First-principles data

MgCoNi$_2$C [P4/mmm, no. 123], neutral vacancy on the carbon sublattice (VC), 30-atom cell | r²SCAN | mean outward shift of the defect site's first shell of neighbours: -0.060 Å | largest shift of a host atom: 0.132 Å
SnGe$_5$Se$_3$Te$_3$ [Cm, no. 8], neutral selenium on the germanium site (SeGe) (site 5 of 5), 36-atom cell | r²SCAN | mean outward shift of the defect site's first shell of neighbours: 0.087 Å | largest shift of a host atom: 0.350 Å
Cu6NbWTe8 [No. 115], neutral niobium antisite on the tellurium site (next to 3 Cu and 1 Nb), supercell size: 32 atoms | r²SCAN | mean outward shift of the defect site's first shell of neighbours: -0.147 Å | largest shift of a host atom: 0.311 Å
MnFe$_2$ZnN [P4/mmm, no. 123], neutral manganese on the zinc site (MnZn), 30-atom cell | r²SCAN | mean outward shift of the defect site's first shell of neighbours: 0.005 Å | largest shift of a host atom: 0.053 Å
NiCu$_{15}$ [P$\bar{6}$m2, no. 187], neutral vacancy on the copper sublattice (VCu) (site 3 of 5), 48-atom cell | r²SCAN | mean outward shift of the defect site's first shell of neighbours: -0.026 Å | largest shift of a host atom: 0.035 Å
Cd$_6$HgTe$_7$ [R3m, no. 160], neutral vacancy on the cadmium sublattice (VCd) (site 6 of 6), 42-atom cell | r²SCAN | mean outward shift of the defect site's first shell of neighbours: -0.239 Å | largest shift of a host atom: 0.335 Å
Mg$_7$Sb [P$\bar{6}$m2, no. 187], neutral magnesium on the antimony site (MgSb), 48-atom cell | r²SCAN | mean outward shift of the defect site's first shell of neighbours: 0.007 Å | largest shift of a host atom: 0.021 Å
Ti2Ni9Zn [P4/mmm], neutral Ni-on-Ti antisite, 48-atom cell | GGA-PBEsol | mean outward shift of the defect site's first shell of neighbours: -0.033 Å | largest shift of a host atom: 0.041 Å